Calculated properties

Task: estimate the r²SCAN result for a neutral Pu vacancy (VPu) in tetragonal Pu4Fe3Al16 (space group P4/mmm) (Pu-rich).
Answer: unrelaxed formation energy E_f 3.61 eV and change in net magnetisation 5.4 μB